Computed values

The (110) surface plane of hafnium(IV) silicate (HfSiO$_4$) (No. 216) (8.7 Å slab) was studied in HSE06@PBE, where its ionization energy equals 7.17 eV.
Within r²SCAN+rVV10, a nanosheet of 1T-hafnium(IV) selenide (1-layer) is found to have an ionization energy of 5.91 eV.
Within HSE06, a (001) slab of titanium(IV) oxide (TiO$_2$) (thickness of about 9 Å, with substitution of the outermost O by Se) is found to have an ionization energy of 7.33 eV.
ordered Sn$_{0.5}$Si$_{0.5}$O$_2$ (010) (No. 65) (6.4 Å slab) was studied in PBEsol, where its ionization energy equals 7.57 eV.
A nanosheet of ordered In$_{0.5}$Ga$_{0.5}$Se (No. 160) (1-layer) was studied in PBE+D3(BJ) (remark: doubtful), where its ionization energy equals 6.05 eV.
Within BLYP, zinc blende indium monoantimonide (110) (No. 216) (7.0 Å slab) is found to have an ionization energy of 4.36 eV. In the lab, it shows an ionisation energy of 4.77 eV (single crystal, (110) face, photoelectric threshold).
Within optB88-vdW, BaHfSbBi (11$\bar{2}$0) (No. 160) (4.4 Å slab) is found to have an ionization energy of 4.21 eV.
Within r²SCAN+rVV10, alpha-quartz silicon(IV) oxide (0001) (5.5 Å slab) is found to have an ionization energy of 8.68 eV. Measurements on SiO2 (amorphous) find an ionisation energy of 9.4 eV.